Computed values

With PBEsol, we obtain for monoclinic SrAl₂O₄ (C2) (-0.75% isotropic strain within the (010) plane) an energy relative to the unstrained cell of 0.660 meV/atom and a mean in-plane stress, positive in tension of -1.035 GPa.